At the HISS level, a 2D sheet of SbSeCl (space group C2/m) (1-layer-thick film) shows an electron affinity (EA) of 4.68 eV.